pristine anatase TiO$_2$(101), ordered monolayer of the amine C10H6F17N (R-NH2 → RNH2*, R = 1H,1H,2H,2H-perfluorodecyl), 2.58 molecules/nm², 1 per cell by optB88-vdW on rev-vdW-DF2 geometries (remark: this kind of calculation missed its lab check; such changes were mostly too negative) => work function shift relative to the uncoated surface, from the vacuum potential step in the absence of band bending -1.26 eV
heavily doped InAs (F-43m) with 3.12% substitution of In by Tl ([Tl] = 5.6×10²⁰ cm⁻³), neutral dopants in a periodic supercell, lattice constants fixed at the undoped r2SCAN+rVV10 values, without SOC by DFT (r2SCAN) (remark: not checked against measurements) => folding-corrected conduction band slope dE/dk relative to the undoped band's, at the energy one electron per dopant would fill up to 0.99, spectral weight of the unfolded conduction band at the hypothetical E$_F$ for n = N$_{dopant}$ 93 %, thallium admixture in the conduction band at the level reached if each dopant gave one electron 4.5 %, projection of the pristine host conduction band onto the atom the dopant replaces, at the Fermi energy assuming one electron per dopant 2.0 %
elementary step RhCl(PF$_3$)* → RhCl* + PF$_3$* over Rh(111) in the presence of 4.0 preadsorbed CO species per nm², in-plane cell area 1.01 nm² by rev-vdW-DF2 => d$_{TS}$(Rh-P), breaking bond 3.14 angstrom, absolute value of the transition-state imaginary frequency, frozen slab 42 1/cm, transition-state net Bader charge of the adsorbate -0.06 e, ΔE$_{ZPE}$‡ for the forward reaction -0.01 eV
Ga$_2$O$_3$ (amorphous), O atom (bonded to 3 Ga; 3.09 Å from the defect) (the higher in coupling of 2 such) at an O vacancy (charge +2; the missing O was bonded to 3 Ga; nearest metals Ga at 2.6 Å, Ga at 2.8 Å, Ga at 2.8 Å, Ga at 3.0 Å and Ga at 3.2 Å) by DFT (r2SCAN) (remark: such values missed their lab check; a learned potential made the glass) => ¹⁷O quadrupolar coupling constant C_Q 7.19 MHz, η (EFG) 0.51
alpha-Al2O3 [R-3c], Ge on Al's site next to interstitial H, charge +1, spin 1/2, about C1 symmetry, nucleus: Ge with 5 O at 1.82 to 2.14 Å, part of the defect and with the most spin by hybrid DFT (HSE06) (remark: this charge is never the stable one) => nuclear quadrupole coupling constant C$_Q$ of ⁷³Ge 29.8 MHz, quadrupole asymmetry parameter 0.56, Voronoi spin population of the atom 0.417 electrons, s-projected spin magnetization within the atom's PAW sphere 0.373 electrons, PAW-sphere p spin population of the atom 0.053 electrons, d-projected spin magnetization within the atom's PAW sphere 0.001 electrons
the gas-phase dissociative ionization e⁻ + Rh(SiH3)(CO)4 → Rh(SiH3)(CO)3⁺ + CO + 2 e⁻ by ωB97M-V//ωB97X-D3(BJ) (remark: not checked against measurements; far from the other functionals) => E$_{th}$ (thermochemical, 0 K) 8.73 eV
α-cristobalite SiO2(101) with 2.4 OSiMe3 and 2.4 OH per nm², surface O atom (bonded to H and Si, and to Ta of the adsorbate; 3.3 Å below the adsorbate-free surface's top heavy atom) beside intact adsorbed TaCl5, coverage 0.61 per nm² by HSE06 ΔSCF on r2SCAN+rVV10 geometries (remark: its lab check passed, but had no case like this; one of several forms of this termination) => O 1s XPS binding energy referred to the vacuum level of the surface before adsorption and calibrated to a single measured peak 538.82 eV, O 1s core-level shift with respect to the substrate line 1.59 eV
the gas-phase dissociative ionization e⁻ + MnCl(CO)2 → Mn(CO)2 + Cl⁺ + 2 e⁻ by ωB97M-V//ωB97X-D3(BJ) (remark: not checked against measurements) => E$_{th}$ (thermochemical, 0 K) 17.50 eV